ordered Zr$_{0.5}$Ti$_{1.5}$N (Amm2) / DFT (PBEsol) / density of states within about 0.4 eV of the Fermi level: 0.535 states/eV per atom / shear modulus (Hill average): 121.2 GPa / Young's modulus (Hill average): 304.5 GPa / highest zone-centre vibration of the computed cell: 621.4 cm⁻¹ / energy of mixing from Zr2N and Ti2N in the Pnnm structure: 38.66 meV/atom / Poisson's ratio (Hill average): 0.256